Within DFT-r2SCAN, hcp cobalt (-0.8% biaxial strain in the (0001) plane) is found to have a mean density of states in a window of roughly ±0.2 eV centred on EF of 0.782 states/eV per atom, a Fermi velocity averaged over the Fermi surface of 3.644 10⁵ m/s, a spin polarisation of the electronic states near the Fermi level of -68.89 %, a maximum local spin moment of 1.896 Bohr magnetons, an E(ε) − E(0) of 2.270 meV atom⁻¹ and a mean in-plane stress (negative in compression) of -4.272 GPa. Experimentally, unstrained Co (P63/mmc) has an ordered moment of 1.72 μB (for Co, 0 K, neutron diffraction). CN3Ta2W2 (Imm2, no. 44) was studied in SCAN, where its mean density of states in a window of roughly ±0.2 eV centred on EF equals 0.243 states/eV per atom. IrAl3 (R-3m) was studied in DFT-PBEsol, where its mean density of states in a window of roughly ±0.2 eV centred on EF equals 0.397 states/eV per atom. Fe5Co2MnPtNi (Pm) was studied in DFT-r2SCAN, where its mean density of states in a window of roughly ±0.2 eV centred on EF equals 0.564 states/eV per atom, its spin polarisation of the electronic states near the Fermi level equals -51.99 % and its maximum local spin moment equals 3.034 Bohr magnetons. Within LAK, Ti5CN4 (C2/m) is found to have a mean density of states in a window of roughly ±0.2 eV centred on EF of 0.348 states/eV per atom. IrNiSi4 (R-3m, no. 166) was studied in DFT (LDA), where its mean density of states in a window of roughly ±0.2 eV centred on EF equals 0.230 states/eV per atom. CaPd2 (Fd-3m, no. 227) (on the lattice of CaAl2) was studied in DFT (LDA), where its mean density of states in a window of roughly ±0.2 eV centred on EF equals 0.594 states/eV per atom. Within DFT (LDA), TaNb3CN3 (R3m) is found to have a mean density of states in a window of roughly ±0.2 eV centred on EF of 0.419 states/eV per atom. N2TaV (P-6m2, no. 187) (at 6 GPa) was studied in DFT (LDA), where its mean density of states in a window of roughly ±0.2 eV centred on EF equals 0.111 states/eV per atom. AsTe4V (Cmmm, no. 65) (at 0.5 GPa) was studied in DFT-PBE, where its mean density of states in a window of roughly ±0.2 eV centred on EF equals 0.808 states/eV per atom, its spin polarisation of the electronic states near the Fermi level equals 36.37 % and its maximum local spin moment equals 1.385 Bohr magnetons. Within DFT (LDA), CoMn2O3 (Immm, no. 71) (-0.8% biaxial strain in the (001) plane) is found to have a mean density of states in a window of roughly ±0.2 eV centred on EF of 0.602 states/eV per atom, a spin polarisation of the electronic states near the Fermi level of 3.18 % and a maximum local spin moment of 4.337 Bohr magnetons. An isolated sheet of vanadium disulfide was studied in WC, where its mean density of states in a window of roughly ±0.2 eV centred on EF equals 0.521 states/eV per atom, its spin polarisation of the electronic states near the Fermi level equals -11.35 % and its maximum local spin moment equals 0.701 Bohr magnetons. Within DFT-PBE, LaLi4Rb (P6/mmm, no. 191) (-1% uniaxial strain along [0001]) is found to have a mean density of states in a window of roughly ±0.2 eV centred on EF of 0.874 states/eV per atom. Ag2In (Amm2, no. 38) was studied in DFT-PBE, where its mean density of states in a window of roughly ±0.2 eV centred on EF equals 0.302 states/eV per atom. CdHgO2 (P4/mmm, no. 123) (+3% biaxial strain in the (001) plane, other dimensions held) was studied in DFT-PBE, where its mean density of states in a window of roughly ±0.2 eV centred on EF equals 0.165 states/eV per atom, its Fermi velocity averaged over the Fermi surface equals 3.436 10⁵ m/s and its mean in-plane stress (negative in compression) equals 6.044 GPa. TiMoCo6 (P-6m2) (-2.4% biaxial strain in the (0001) plane) was studied in DFT (LDA), where its mean density of states in a window of roughly ±0.2 eV centred on EF equals 0.960 states/eV per atom. Within revPBE+D3(BJ), As4Cu3Mg3 (P-43m, no. 215) (+3% biaxial strain in the (001) plane) is found to have a mean density of states in a window of roughly ±0.2 eV centred on EF of 0.515 states/eV per atom. CN3Ti4 (C2/m, no. 12) (+1.6% uniaxial strain along [100], other dimensions held) was studied in optB88-vdW, where its mean density of states in a window of roughly ±0.2 eV centred on EF equals 0.377 states/eV per atom. Within DFT (LDA), Ge3Pb2Si (Cm, no. 8) (+1.2% uniaxial strain along [001]) is found to have a mean density of states in a window of roughly ±0.2 eV centred on EF of 0.066 states/eV per atom, an E(ε) − E(0) of 0.832 meV atom⁻¹ and a σ_uniaxial (tensile > 0) of 0.824 GPa. C2Cu3Ru3Sc2 (P-4m2, no. 115) was studied in DFT-PBE, where its mean density of states in a window of roughly ±0.2 eV centred on EF equals 0.338 states/eV per atom. Within rev-vdW-DF2, C5Si3Ta2 (P3m1, no. 156) (+1.5% uniaxial strain along [0001]) is found to have a mean density of states in a window of roughly ±0.2 eV centred on EF of 0.230 states/eV per atom. RuCo (C2/m) was studied in DFT (LDA), where its mean density of states in a window of roughly ±0.2 eV centred on EF equals 1.308 states/eV per atom, its Fermi velocity averaged over the Fermi surface equals 3.078 10⁵ m/s, its spin polarisation of the electronic states near the Fermi level equals 8.75 % and its maximum local spin moment equals 0.936 Bohr magnetons. Within DFT-PBEsol, CuIn2Ni3 (P-6m2, no. 187) (+1% biaxial strain in the (0001) plane) is found to have a mean density of states in a window of roughly ±0.2 eV centred on EF of 0.478 states/eV per atom and an E(ε) − E(0) of 1.924 meV atom⁻¹. Within DFT-PBE, LiPtAgGa (F-43m) is found to have a mean density of states in a window of roughly ±0.2 eV centred on EF of 0.335 states/eV per atom and a Fermi velocity averaged over the Fermi surface of 9.666 10⁵ m/s.